1. Sc2InYN4 in Cmmm: PBE0 computed Eg (direct) 2.552 eV
2. Na3CoB3O7 in P-1: PBE+U computed Eg sampled on the k-grid (possibly larger than the full-zone gap, set to 0 when less than 0.1 eV) 1.95 eV
3. PbZrO3 (lead(II) zirconate) in P4mm: GGA-PBE (remark: doubtful: it includes the strain energy of another functional's geometry) formation energy -2.47 eV per atom
4. HfTiZr2O8 in P-1, -1.5% biaxial strain in the (001) plane: r²SCAN unit cell dimension a 4.729 Å, cell parameter along the b axis 5.644 Å, cell parameter along the c axis 5.781 Å, crystal density 6.237 g/cc, average distance from each atom to its closest neighbor 2.008 Å, shortest O–X distance (X in the first shell) 1.970 Å
5. HfMn6Ge6 in P6/mmm: GGA-PBE net magnetization 0.93 μB per atom
6. La2ScAlO6 in P4/mmm: GGA-PBE average volume per atom 12.2 Å³ per atom
7. ThB6 (thorium hexaboride) in Pm-3m, +0.8% biaxial strain in the (001) plane: GGA-PBEsol average DOS within approximately ±0.2 eV of the Fermi level 0.230 states/eV per atom, strain energy 2.181 meV per atom, average in-plane stress (tensile positive) 4.364 GPa
8. GaAl2P2N in P3m1: GGA-PBEsol crystal density 3.301 g/cc, average distance from each atom to its closest neighbor 2.127 Å, unit cell dimension a 3.606 Å, cell parameter along the c axis 8.918 Å, mean distance between the nitrogen site and the 4 closest atoms 2.077 Å
9. SiO2 in Fd-3m, +1.2% uniaxial strain along [111]: non-SCC DFTB (tight binding) min. optical phonon freq. at Γ (imag. as negative) -105.3 1/cm
10. K2Ge2Br3I3 in Cm: LAK effective mass of electrons 0.10 m_e
11. diamond cubic Si in Fd-3m: HSE computed Eg (direct) 3.311 eV [expt.: smallest direct gap 3.4 eV (300 K)]
12. ordered InSb0.75P0.25 in P-43m: r²SCAN (remark: without LO-TO splitting) highest Γ-point phonon frequency 275 1/cm